DFT results

## vasilite (Pd16S7)
r2SCAN results
logarithmic mean energy of the phonons that couple in r2SCAN: 12.2 meV
London penetration depth without defects in r2SCAN: 130 nm
coherence length without defects in r2SCAN: 106 nm
spread of the superconducting gap over the Fermi surface in r2SCAN: 27 %
product of λ and the phonons' mean square energy in r2SCAN: 174 meV²

## hexagonal Mg2CuAl3 intermetallic (P63/mmc, No. 194)
r2SCAN results
logarithmic mean energy of the phonons that couple in r2SCAN: 20.3 meV
London penetration depth without defects in r2SCAN: 39 nm
coherence length without defects in r2SCAN: 4959 nm
product of λ and the phonons' mean square energy in r2SCAN: 253 meV²

## trigonal zirconium niobium carbide ZrNb2C3 (P-3m1, No. 164)
r2SCAN results
logarithmic mean energy of the phonons that couple in r2SCAN: 25.2 meV
London penetration depth without defects in r2SCAN: 57 nm
coherence length without defects in r2SCAN: 43 nm
spread of the superconducting gap over the Fermi surface in r2SCAN: 45 %
product of λ and the phonons' mean square energy in r2SCAN: 1176 meV²

## tetragonal YB2C2 (P4/mbm, No. 127)
r2SCAN results
logarithmic mean energy of the phonons that couple in r2SCAN: 39.0 meV
London penetration depth without defects in r2SCAN: 46 nm
coherence length without defects in r2SCAN: 269 nm
spread of the superconducting gap over the Fermi surface in r2SCAN: 32 %
product of λ and the phonons' mean square energy in r2SCAN: 1462 meV²

## Zr3Nb2MoC6 (R3m)
r2SCAN results
logarithmic mean energy of the phonons that couple in r2SCAN: 34.0 meV
London penetration depth without defects in r2SCAN: 117 nm
coherence length without defects in r2SCAN: 27 nm
spread of the superconducting gap over the Fermi surface in r2SCAN: 40 %
product of λ and the phonons' mean square energy in r2SCAN: 1468 meV²

## ScC (P-62m)
r2SCAN results
logarithmic mean energy of the phonons that couple in r2SCAN: 38.5 meV
London penetration depth without defects in r2SCAN: 117 nm
coherence length without defects in r2SCAN: 1020 nm
product of λ and the phonons' mean square energy in r2SCAN: 702 meV²

## Ti2WB2C2 (R-3m)
r2SCAN results
logarithmic mean energy of the phonons that couple in r2SCAN: 23.9 meV
London penetration depth without defects in r2SCAN: 52 nm
coherence length without defects in r2SCAN: 219 nm
spread of the superconducting gap over the Fermi surface in r2SCAN: 65 %
product of λ and the phonons' mean square energy in r2SCAN: 874 meV²

## MgMo2N3 (P63/mmc)
r2SCAN results
logarithmic mean energy of the phonons that couple in r2SCAN: 38.5 meV
London penetration depth without defects in r2SCAN: 64 nm
coherence length without defects in r2SCAN: 761 nm
product of λ and the phonons' mean square energy in r2SCAN: 822 meV²

## Ba2Pt2Ag (Immm)
r2SCAN results
logarithmic mean energy of the phonons that couple in r2SCAN: 7.1 meV
product of λ and the phonons' mean square energy: 20 meV²

## cubic Zr8ON7 (Fm-3m, No. 225)
r2SCAN results
logarithmic mean energy of the phonons that couple in r2SCAN: 28.6 meV
London penetration depth without defects in r2SCAN: 48 nm
coherence length without defects in r2SCAN: 40 nm
spread of the superconducting gap over the Fermi surface in r2SCAN: 43 %
product of λ and the phonons' mean square energy in r2SCAN: 1084 meV²

## HfB (Cmcm)
r2SCAN results
logarithmic mean energy of the phonons that couple in r2SCAN: 25.4 meV
London penetration depth without defects in r2SCAN: 45 nm
coherence length without defects in r2SCAN: 3082 nm
product of λ and the phonons' mean square energy in r2SCAN: 511 meV²

## Nb4SnTe (P4mm)
r2SCAN results
logarithmic mean energy of the phonons that couple in r2SCAN: 11.2 meV
London penetration depth without defects in r2SCAN: 71 nm
coherence length without defects in r2SCAN: 72 nm
spread of the superconducting gap over the Fermi surface in r2SCAN: 104 %
product of λ and the phonons' mean square energy in r2SCAN: 183 meV²
thermodynamic critical field at 0 K: 50 mT

## tetragonal molybdenum technetium germanide Mo2Tc5Ge2 (I4/mmm, No. 139)
r2SCAN results
logarithmic mean energy of the phonons that couple in r2SCAN: 16.8 meV
London penetration depth without defects in r2SCAN: 58 nm
coherence length without defects in r2SCAN: 25 nm
spread of the superconducting gap over the Fermi surface in r2SCAN: 71 %
product of λ and the phonons' mean square energy in r2SCAN: 359 meV²

## cubic sodium barium tantalum oxide Na3BaTa4O12 (Im-3, No. 204)
r2SCAN results
logarithmic mean energy of the phonons that couple in r2SCAN: 33.9 meV
product of λ and the phonons' mean square energy in r2SCAN: 458 meV²

## cubic ScTc2 intermetallic (Fd-3m, No. 227)
r2SCAN results
logarithmic mean energy of the phonons that couple in r2SCAN: 14.1 meV
London penetration depth without defects in r2SCAN: 51 nm
coherence length without defects: 20 nm
spread of the superconducting gap over the Fermi surface in r2SCAN: 49 %
product of λ and the phonons' mean square energy in r2SCAN: 340 meV²